formula, case, functional, remark, result
Si2H6* → 2 SiH3* step on the Si-terminated CoSi2(111) surface at a precoverage of 6.3 CH2CHCH2 per nm², 1.12 nm² cell, harmonic transition-state theory on r2SCAN+rVV10//rev-vdW-DF2, "the same calculation in rev-vdW-DF2 missed its lab check on clean surfaces' barriers; the surface itself rearranges; the layer rearranges into a higher form than its reference, and a lower one may exist; the search may have missed a lower arrangement of the layer; no saddle, and the path may rise further", "log10 of the backward rate constant in s⁻¹ (300 °C, per site at unit coverages) 1.2"
clean β-Ga2O3(010), "ordered monolayer of the thiol C18H38S (R-SH → RS* + H*, R = octadecyl, H* on a surface anion), 1.46 molecules per nm², 1 per cell", rev-vdW-DF2, this kind of calculation missed its lab check; such tilts were far too large; includes a rearrangement of the surface, tilt of the tails from the surface normal 75 degrees